Compound & Case & Functional & Remark & Result \\
\hline
amorphous Si$_3$N$_4$ surface with 4.3 NH$_2$ nm⁻² and 4.3 NH nm⁻² & reaction MoF6 → MoF5* + F* at a full inhibitor layer of acetic acid (bound by AcOH + NH2* → C2H3O2* + NH3; 4.3 per nm²), simulation cell cross-section 1.16 nm² & HSE06-D3(BJ)//r2SCAN+rVV10 & not checked against measurements; from a constrained structure, not a true saddle; its edge-sharing tetrahedra may be unusually reactive; one patch of a glass that a learned potential made; the slab has a lower form & TS energy relative to separated reactants -0.01 eV; shift of the transition-state energy by the inhibitor, inhibited less uninhibited surface, each at its best site 0.55 eV \\
clean Ru(0001) & reaction Ru(EtCp)2 → C14H17Ru* + H* (by C-H scission; Ru(EtCp)2 = bis(ethylcyclopentadienyl)ruthenium) at a full inhibitor layer of iodoethane (bound by EtI → C2H4* + I* + ½ H2; 2.5 per nm²), less one molecule per cell,, simulation cell cross-section 1.57 nm² & optB88-vdW//r2SCAN+rVV10 & not checked against measurements & TS energy relative to separated reactants -0.83 eV; surface reaction barrier starting from the adsorbed state 0.28 eV; shift of the transition-state energy by the inhibitor, inhibited less uninhibited surface, each at its best site 0.85 eV; energy of the adsorbed products relative to the separated reactants -1.58 eV \\
pristine TiN(100) & reaction Ru(EtCp)2 → C14H17Ru* + H* (by C-H scission, on the surface's metal atoms; Ru(EtCp)2 = bis(ethylcyclopentadienyl)ruthenium) at a full inhibitor layer of 1,2,4-triazole (bound by triazole → C2H2N3* + ½ H2; 5.6 per nm²), simulation cell cross-section 1.78 nm² & optB88-vdW//r2SCAN+rVV10 & not checked against measurements; from a constrained structure, not a true saddle & TS energy relative to separated reactants 2.62 eV; surface reaction barrier starting from the adsorbed state 3.81 eV; shift of the transition-state energy by the inhibitor, inhibited less uninhibited surface, each at its best site 2.41 eV \\
clean Mo(110) & reaction Hf(NMe2)4 → C8H23HfN4* + H* (by C-H scission; Hf(NMe2)4 = tetrakis(dimethylamido)hafnium) at a full inhibitor layer of butylphosphonic acid (bound by BuPO3H2 → PC4H10O3* + ½ H2; 5.9 per nm²), less one molecule per cell,, simulation cell cross-section 1.54 nm² & optB88-vdW//r2SCAN+rVV10 & not checked against measurements; a structure isn't fully relaxed; from a constrained structure, not a true saddle; the inhibitors move aside, over an unknown barrier; the reference layer relaxed to a lower form & TS energy relative to separated reactants 6.67 eV; surface reaction barrier starting from the adsorbed state 7.49 eV; shift of the transition-state energy by the inhibitor, inhibited less uninhibited surface, each at its best site 9.44 eV \\
native cobalt oxide, modelled as wurtzite CoO(0001) with 5.7 bridging OH/nm² & reaction O-H* + HfCl4 → O-HfCl3* + HCl, simulation cell cross-section 1.40 nm² & r2SCAN+rVV10 & this method missed its lab check on barriers; other bonds change too; the products lie above the transition state; the saddle covers only an earlier part of the step; the saddle covers only part of the step & TS energy relative to separated reactants -2.52 eV \\
bare W(110) & reaction Hf(MeCp)2Me(OMe) → C14H19HfO* + H* (by C-H scission; Hf(MeCp)2Me(OMe) = methoxo(methyl)bis(methylcyclopentadienyl)hafnium) at a full inhibitor layer of acetic acid (bound by AcOH → C2H3O2* + ½ H2; 7.4 per nm²), less one molecule per cell,, 1.48 nm² cell & r2SCAN+rVV10 & not checked against measurements; an unconfirmed saddle & TS energy relative to separated reactants 1.89 eV; surface reaction barrier starting from the adsorbed state 2.44 eV; shift of the transition-state energy by the inhibitor, inhibited less uninhibited surface, each at its best site 4.83 eV \\
amorphous Al2O3 with 7.2 OH per nm² & reaction [C6H5N]H* + MoO2Br2 → [C6H5N]MoO2Br* + HBr at a full inhibitor layer of aniline (bound by aniline + OH* → C6H6N* + H2O; 4.5 per nm²), less one molecule per cell,, 1.11 nm² cell & rev-vdW-DF2//r2SCAN+rVV10 & not checked against measurements; one patch of a glass that a learned potential made; the slab has a lower form & TS energy relative to separated reactants 0.56 eV; surface reaction barrier starting from the adsorbed state 1.05 eV; energy of the adsorbed products relative to the separated reactants 0.09 eV; overall reaction energy, separated reactants to separated products 0.16 eV \\
amorphous SiO2 with 4.1 OH per nm² & reaction [C5H9O2]* + Ru(tmm)(CO)3 → [C5H9O2]Ru(tmm)(CO)2* + CO (Ru(tmm)(CO)3 = tricarbonyl(trimethylenemethane)ruthenium) at a full inhibitor layer of pivalic acid (bound by tBuCOOH + OH* → C5H9O2* + H2O; 2.8 per nm²), 1.45 nm² cell & rev-vdW-DF2//r2SCAN+rVV10 & not checked against measurements; an unconfirmed saddle; one patch of a glass that a learned potential made; the slab has a lower form & TS energy relative to separated reactants 1.57 eV; surface reaction barrier starting from the adsorbed state 2.12 eV \\
Cu$_2$O(100) slab with 5.6 bridge-bonded OH per nm² (native Cu oxide model) & reaction HfCl4 → HfCl3* + Cl* at a full inhibitor layer of (dimethylamino)trimethylsilane (bound by SiMe3(NMe2) + H* → SiC3H9* + C2H7N; 2.8 per nm²), less one molecule per cell,, simulation cell cross-section 1.43 nm² & HSE06-D3(BJ)//r2SCAN+rVV10 & not checked against measurements; from a constrained structure, not a true saddle & TS energy relative to separated reactants -1.38 eV; surface reaction barrier starting from the adsorbed state 0.33 eV; shift of the transition-state energy by the inhibitor, inhibited less uninhibited surface, each at its best site -0.10 eV \\
hydroxylated monoclinic ZrO$_2$($\bar{1}$11) with 4.5 bridging OH nm⁻² & reaction O-H* + Hf(NMe2)4 → O-Hf(NMe2)3* + HNMe2 (Hf(NMe2)4 = tetrakis(dimethylamido)hafnium) at a full inhibitor layer of butylphosphonic acid (bound by BuPO3H2 + OH* → PC4H10O3* + H2O; 4.5 per nm²), less one molecule per cell,, simulation cell cross-section 1.33 nm² & rev-vdW-DF2//r2SCAN+rVV10 & not checked against measurements; a higher saddle may lie on the way; an unconfirmed saddle; the reference layer relaxed to a lower form & TS energy relative to separated reactants 1.07 eV; surface reaction barrier starting from the adsorbed state 1.85 eV; shift of the transition-state energy by the inhibitor, inhibited less uninhibited surface, each at its best site 2.95 eV \\
BPSG with an atomic ratio B:P:Si = 3:2:14 (modeled as Si$_{28}$B$_6$P$_4$O$_{75}$) & reaction B-O + NH3 → B-NH2 + H-O of one molecule with one B-O bond, for one 1.37 Å B–O bond chosen for a low-energy transition state, attacked B bonded to 3 O, leaving O bonded to 1 B and 1 Si with a bond angle of 144° & rev-vdW-DF2 on r2SCAN+rVV10 geometries & barely checked against measurements; the glass is a bond-switching model; other bonds change too; probably about 0.2 eV too low, to judge by coupled cluster on molecules; the highest of 3 saddles & energy of the transition state with respect to the separated reactants (free molecule and glass) 0.14 eV; reaction barrier measured from the molecule's most stable state beside the bond 0.59 eV \\
amorphous HfO$_2$ surface with an OH density of 6.7 nm⁻² & reaction O-H* + Hf(OtBu)4 → O-Hf(OtBu)3* + tBuOH (Hf(OtBu)4 = tetrakis(tert-butoxo)hafnium) at a full inhibitor layer of (dimethylamino)trimethylsilane (bound by SiMe3(NMe2) + H* → SiC3H9* + C2H7N; 2.5 per nm²), simulation cell cross-section 1.19 nm² & HSE06-D3(BJ)//r2SCAN+rVV10 & not checked against measurements; a surface atom is drawn up, over an unknown barrier; one patch of a glass that a learned potential made; the top may be a constrained point on the way into the layer & TS energy relative to separated reactants 0.40 eV; shift of the transition-state energy by the inhibitor, inhibited less uninhibited surface, each at its best site 2.53 eV \\
bare C54-TiSi2(001) & reaction aniline → NHPh* + H* (by N-H scission, with further changes of bonds), 1.57 nm² cell & optB88-vdW//r2SCAN+rVV10 & r2SCAN+rVV10 missed its lab check on barriers; other bonds change too; the slab has a lower form & TS energy relative to separated reactants -0.70 eV \\
AlN(0001) with 0.75 ML NH$_2$ + 0.25 ML NH$_3$ on the surface Al atoms & reaction N-H* + MoO2Cl2 → N-MoOCl2(OH)*, simulation cell cross-section 1.00 nm² & rev-vdW-DF2//r2SCAN+rVV10 & r2SCAN+rVV10 missed its lab check on barriers; a higher saddle may lie on the way; other bonds change too; the polar slab has an unscreened field & TS energy relative to separated reactants -0.25 eV \\
Si$_4$O$_5$N$_2$ in non-crystalline form & reaction Si-O + NH3 → Si-NH2 + H-O of one molecule with one Si-O bond, one bond chosen as representative, 1.62 Å long, coordination 3 O + 1 N at the attacked Si and 2 Si at the leaving O, angle at that O 124° & r2SCAN on r2SCAN+rVV10 geometries & barely checked against measurements; a learned potential made the glass; probably about 0.2 eV too low, to judge by coupled cluster on molecules; the attacked bond doesn't fully break & energy of the transition state with respect to the separated reactants (free molecule and glass) 2.50 eV; reaction barrier measured from the molecule's most stable state beside the bond 2.52 eV \\
a-SiO$_2$ (1 OH per 6 Si, Si$_{36}$O$_{75}$H$_6$ supercell) & reaction Si-OH + H2 → Si-H + H2O of one molecule with one Si-OH bond, at one 1.62 Å bond selected for a low transition-state energy, attacked Si coordinated by 4 O, leaving O by 1 H and 1 Si, Si–O–H angle 118° & rev-vdW-DF2 on r2SCAN+rVV10 geometries & barely checked against measurements; the glass is a bond-switching model; probably about 0.2 eV too low, to judge by coupled cluster on molecules & energy of the transition state with respect to the separated reactants (free molecule and glass) 2.10 eV; reaction barrier measured from the molecule's most stable state beside the bond 2.04 eV \\